optB88-vdW on rev-vdW-DF2 geometries predicts that an ordered monolayer of the carboxylic acid C7H6O2 (R-COOH → RCOO* + H*, R = phenyl, H* on a surface anion) on bare rutile TiO2(110) (3.49 molecules/nm², 2 per cell) (remark: not checked against measurements; sensitive to the slab's thickness) has a reaction energy per molecule (from the uncoated surface and the gas, negative if favourable) of -2.07 eV.